r²SCAN gives purple plague (AuAl2) [Fm-3m] an elastic stiffness c44 of 57.78 GPa, a Poisson's ratio (Hill) of 0.331, a polycrystalline P-wave velocity of 4.839 km/s, a transverse elastic wave velocity in the polycrystal of 2.432 km/s and a Debye temperature from elastic constants of 309.6 K. In the lab, AuAl2 (Fm-3m) shows a Debye temperature of 192 K (from 197Au recoil-free fraction, Mössbauer recoil-free fraction).
PET-OMat-S (machine-learned potential) gives Sr2VPtO6 [P4/mmm, #123] an elastic stiffness c44 of 62.50 GPa.